Computed values

r2SCAN+rVV10 predicts that the (310) surface of AgCdGaTe3 (C2221) has a specific surface energy of 0.39 J m⁻².
DFT-r2SCAN predicts that Pd5ScSe (#123) has a calculated bandgap of 0.00 eV.